Simulation summary

Calculations on the Hf-Fe-Al compound Hf<sub>2</sub>FeAl<sub>3</sub> (R-3m) (species: O2) with r²SCAN yield an exothermicity of the O<sub>2</sub> uptake reaction of 10.75 eV per molecule and a first-step O<sub>2</sub> uptake by mass of 5.4 %.